compound	functional	remark	result
a-CH (atomic ratio C:H = 81:19, 2.298 g/cm3)	r²SCAN+rVV10	a learned potential made the glass; this method failed its lab check; its conductivities tend to be low	k_AF (T = 100 K) 0.413 W/(m·K); k_AF (T = 150 K) 0.742 W/(m·K); k_AF (T = 200 K) 1.06 W/(m·K); k_AF (T = 250 K) 1.34 W/(m·K); k_AF (T = 400 K) 1.94 W/(m·K); k_AF (T = 500 K) 2.19 W/(m·K)
a-HfScOx (Hf:Sc = 82:18)	r²SCAN+rVV10	a learned potential made the glass; this method failed its lab check; its conductivities tend to be low	k_AF (T = 100 K) 0.409 W/(m·K); k_AF (T = 150 K) 0.568 W/(m·K); k_AF (T = 200 K) 0.689 W/(m·K); k_AF (T = 250 K) 0.777 W/(m·K); k_AF (T = 400 K) 0.919 W/(m·K); k_AF (T = 500 K) 0.963 W/(m·K)
a-Sn₀.₅₈Ga₀.₃W₀.₁₂Ox	r²SCAN+rVV10	a learned potential made the glass; this method failed its lab check; its conductivities tend to be low	k_AF (T = 100 K) 0.411 W/(m·K); k_AF (T = 150 K) 0.554 W/(m·K); k_AF (T = 200 K) 0.654 W/(m·K); k_AF (T = 250 K) 0.724 W/(m·K); k_AF (T = 400 K) 0.837 W/(m·K); k_AF (T = 500 K) 0.873 W/(m·K)
a-Al-Si-O-N (cation ratio Al:Si = 68:32, N/(N+O) = 0.31)	r²SCAN+rVV10	a learned potential made the glass; this method failed its lab check; its conductivities tend to be low	k_AF (T = 600 K) 1.73 W/(m·K)
a-Sb–Te (56 at.% Sb and 44 at.% Te)	r²SCAN+rVV10	a learned potential made the glass; this method failed its lab check; its conductivities tend to be low	k_AF (T = 100 K) 0.150 W/(m·K); k_AF (T = 150 K) 0.156 W/(m·K); k_AF (T = 200 K) 0.159 W/(m·K); k_AF (T = 250 K) 0.160 W/(m·K); k_AF (T = 400 K) 0.161 W/(m·K); k_AF (T = 500 K) 0.161 W/(m·K)
amorphous silicon-carbon (57 at.% Si and 43 at.% C, 2.589 g/cm3)	r²SCAN+rVV10	a learned potential made the glass; this method failed its lab check; its conductivities tend to be low	k_AF (T = 100 K) 0.465 W/(m·K); k_AF (T = 150 K) 0.716 W/(m·K); k_AF (T = 200 K) 0.887 W/(m·K); k_AF (T = 250 K) 1.00 W/(m·K); k_AF (T = 400 K) 1.18 W/(m·K); k_AF (T = 500 K) 1.23 W/(m·K)
a-Ti₀.₆₅Hf₀.₂₅Y₀.₁Ox	r²SCAN+rVV10	a learned potential made the glass; this method failed its lab check; its conductivities tend to be low	k_AF (T = 600 K) 1.18 W/(m·K)
C63Si32H5 glass (2.462 g/cm3)	r²SCAN+rVV10	a learned potential made the glass; this method failed its lab check; its conductivities tend to be low	k_AF (T = 600 K) 1.26 W/(m·K)
a-As–Se (39 at.% As and 61 at.% Se)	r²SCAN+rVV10	a learned potential made the glass; this method failed its lab check; its conductivities tend to be low	k_AF (T = 100 K) 0.130 W/(m·K); k_AF (T = 150 K) 0.139 W/(m·K); k_AF (T = 200 K) 0.143 W/(m·K); k_AF (T = 250 K) 0.146 W/(m·K); k_AF (T = 400 K) 0.148 W/(m·K); k_AF (T = 500 K) 0.149 W/(m·K)
a-Si-Mg-O-N (cation ratio Si:Mg = 86:14, N/(N+O) = 0.25)	r²SCAN+rVV10	a learned potential made the glass; this method failed its lab check; its conductivities tend to be low	k_AF (T = 100 K) 0.465 W/(m·K); k_AF (T = 150 K) 0.688 W/(m·K); k_AF (T = 200 K) 0.848 W/(m·K); k_AF (T = 250 K) 0.965 W/(m·K); k_AF (T = 400 K) 1.17 W/(m·K); k_AF (T = 500 K) 1.25 W/(m·K)
a-HfTaOx (Hf:Ta = 79:21)	r²SCAN+rVV10	a learned potential made the glass; this method failed its lab check; its conductivities tend to be low	k_AF (T = 100 K) 0.390 W/(m·K); k_AF (T = 150 K) 0.534 W/(m·K); k_AF (T = 200 K) 0.644 W/(m·K); k_AF (T = 250 K) 0.727 W/(m·K); k_AF (T = 400 K) 0.863 W/(m·K); k_AF (T = 500 K) 0.907 W/(m·K)
a-Si₀.₄₇B₀.₃₄P₀.₁₉Ox	r²SCAN+rVV10	a learned potential made the glass; this method failed its lab check; its conductivities tend to be low	k_AF (T = 100 K) 0.370 W/(m·K); k_AF (T = 150 K) 0.504 W/(m·K); k_AF (T = 200 K) 0.601 W/(m·K); k_AF (T = 250 K) 0.674 W/(m·K); k_AF (T = 400 K) 0.814 W/(m·K); k_AF (T = 500 K) 0.869 W/(m·K)
amorphous La31Te69 oxide	r²SCAN+rVV10	a learned potential made the glass; this method failed its lab check; its conductivities tend to be low	k_AF (T = 600 K) 0.546 W/(m·K)
a-Ag–Ge–S (10 at.% Ag, 17 at.% Ge and 73 at.% S)	r²SCAN+rVV10	a learned potential made the glass; this method failed its lab check; its conductivities tend to be low	k_AF (T = 600 K) 0.202 W/(m·K)
amorphous Ge43Si17Se40	r²SCAN+rVV10	a learned potential made the glass; this method failed its lab check; its conductivities tend to be low	k_AF (T = 600 K) 0.230 W/(m·K)
a-AlZrTaOx (Al:Zr:Ta = 82:13:5)	r²SCAN+rVV10	a learned potential made the glass; this method failed its lab check; its conductivities tend to be low	k_AF (T = 600 K) 1.57 W/(m·K)
a-Ga₀.₄₃Sn₀.₂₆In₀.₂₅W₀.₀₆Ox	r²SCAN+rVV10	a learned potential made the glass; this method failed its lab check; its conductivities tend to be low	k_AF (T = 100 K) 0.426 W/(m·K); k_AF (T = 150 K) 0.564 W/(m·K); k_AF (T = 200 K) 0.659 W/(m·K); k_AF (T = 250 K) 0.725 W/(m·K); k_AF (T = 400 K) 0.831 W/(m·K); k_AF (T = 500 K) 0.863 W/(m·K)
amorphous In83Si10W7 oxide	r²SCAN+rVV10	a learned potential made the glass; this method failed its lab check; its conductivities tend to be low	k_AF (T = 100 K) 0.399 W/(m·K); k_AF (T = 150 K) 0.517 W/(m·K); k_AF (T = 200 K) 0.597 W/(m·K); k_AF (T = 250 K) 0.652 W/(m·K); k_AF (T = 400 K) 0.735 W/(m·K); k_AF (T = 500 K) 0.760 W/(m·K)
a-Ge–Te–Se (15 at.% Ge, 46 at.% Te and 39 at.% Se)	r²SCAN+rVV10	a learned potential made the glass; this method failed its lab check; its conductivities tend to be low	k_AF (T = 600 K) 0.127 W/(m·K)
amorphous Sn52In26Ga22 oxide	r²SCAN+rVV10	a learned potential made the glass; this method failed its lab check; its conductivities tend to be low	k_AF (T = 600 K) 0.922 W/(m·K)
a-SiBH (atomic ratio Si:B:H = 39:45:16, 1.946 g/cm3)	r²SCAN+rVV10	a learned potential made the glass; this method failed its lab check; its conductivities tend to be low	k_AF (T = 100 K) 0.299 W/(m·K); k_AF (T = 150 K) 0.404 W/(m·K); k_AF (T = 200 K) 0.466 W/(m·K); k_AF (T = 250 K) 0.505 W/(m·K); k_AF (T = 400 K) 0.560 W/(m·K); k_AF (T = 500 K) 0.575 W/(m·K)
a-SiH (atomic ratio Si:H = 82:18, 2.341 g/cm3)	r²SCAN+rVV10	a learned potential made the glass; this method failed its lab check; its conductivities tend to be low	k_AF (T = 600 K) 0.702 W/(m·K)
a-Ge–Sb–Te (22 at.% Ge, 43 at.% Sb and 35 at.% Te)	r²SCAN+rVV10	a learned potential made the glass; this method failed its lab check; its conductivities tend to be low	k_AF (T = 100 K) 0.151 W/(m·K); k_AF (T = 150 K) 0.157 W/(m·K); k_AF (T = 200 K) 0.160 W/(m·K); k_AF (T = 250 K) 0.161 W/(m·K); k_AF (T = 400 K) 0.162 W/(m·K); k_AF (T = 500 K) 0.162 W/(m·K)
a-Si₀.₇₃La₀.₂₇Ox	r²SCAN+rVV10	a learned potential made the glass; this method failed its lab check; its conductivities tend to be low	k_AF (T = 600 K) 0.815 W/(m·K)
a-Si₀.₃₈Al₀.₃₇Ca₀.₂₅Ox	r²SCAN+rVV10	a learned potential made the glass; this method failed its lab check; its conductivities tend to be low	k_AF (T = 600 K) 1.13 W/(m·K)
a-TaZrOx (Ta:Zr = 87:13)	r²SCAN+rVV10	a learned potential made the glass; this method failed its lab check; its conductivities tend to be low	k_AF (T = 100 K) 0.363 W/(m·K); k_AF (T = 150 K) 0.487 W/(m·K); k_AF (T = 200 K) 0.577 W/(m·K); k_AF (T = 250 K) 0.643 W/(m·K); k_AF (T = 400 K) 0.759 W/(m·K); k_AF (T = 500 K) 0.799 W/(m·K)
a-ZrHfTaOx (Zr:Hf:Ta = 76:14:10)	r²SCAN+rVV10	a learned potential made the glass; this method failed its lab check; its conductivities tend to be low	k_AF (T = 100 K) 0.454 W/(m·K); k_AF (T = 150 K) 0.651 W/(m·K); k_AF (T = 200 K) 0.796 W/(m·K); k_AF (T = 250 K) 0.898 W/(m·K); k_AF (T = 400 K) 1.06 W/(m·K); k_AF (T = 500 K) 1.11 W/(m·K)
a-Si₀.₆₅Zn₀.₃₅Ox	r²SCAN+rVV10	a learned potential made the glass; this method failed its lab check; its conductivities tend to be low	k_AF (T = 600 K) 0.865 W/(m·K)
a-Al-Si-Sr-Hf-O-N (cation ratio Al:Si:Sr:Hf = 38:28:20:14, N/(N+O) = 0.22)	r²SCAN+rVV10	a learned potential made the glass; this method failed its lab check; its conductivities tend to be low	k_AF (T = 100 K) 0.361 W/(m·K); k_AF (T = 150 K) 0.503 W/(m·K); k_AF (T = 200 K) 0.607 W/(m·K); k_AF (T = 250 K) 0.683 W/(m·K); k_AF (T = 400 K) 0.815 W/(m·K); k_AF (T = 500 K) 0.860 W/(m·K)
a-Ge–Te–Se (26 at.% Ge, 22 at.% Te and 52 at.% Se)	r²SCAN+rVV10	a learned potential made the glass; this method failed its lab check; its conductivities tend to be low	k_AF (T = 100 K) 0.114 W/(m·K); k_AF (T = 150 K) 0.120 W/(m·K); k_AF (T = 200 K) 0.123 W/(m·K); k_AF (T = 250 K) 0.125 W/(m·K); k_AF (T = 400 K) 0.127 W/(m·K); k_AF (T = 500 K) 0.127 W/(m·K)
amorphous ZrTiO4	r²SCAN+rVV10	a learned potential made the glass; this method failed its lab check; its conductivities tend to be low	k_AF (T = 100 K) 0.505 W/(m·K); k_AF (T = 150 K) 0.734 W/(m·K); k_AF (T = 200 K) 0.901 W/(m·K); k_AF (T = 250 K) 1.02 W/(m·K); k_AF (T = 400 K) 1.21 W/(m·K); k_AF (T = 500 K) 1.27 W/(m·K)
amorphous indium tin oxide (In₀.₅₉Sn₀.₄₁O₁.₇₀₅)	r²SCAN+rVV10	a learned potential made the glass; this method failed its lab check; its conductivities tend to be low	k_AF (T = 600 K) 0.903 W/(m·K)